Computed values

the study of a defect (r2SCAN+rVV10, against HSE06's band edges) run on RbLiS in P4/nmm, P on S's site finished: E_form (mid-gap Fermi level, growth conditions favoring the defect) = 1.07 eV
PBE run on cubic La-Sc compound La3Sc in Pm-3m finished: ρ_calc = 5.70 g/cm^3, atomisation energy per atom = 4.17 eV per atom, DOS(E_F) = 1.28 per eV per atom
r2SCAN run on Ti2W4Al2C5 in P-6m2 finished: atomisation energy per atom = 7.07 eV per atom, DOS(E_F) = 0.162 per eV per atom
r2SCAN run on trigonal PbMg2I6 (lead magnesium iodide) in P-31m finished: ε_elec from r2SCAN = 4.50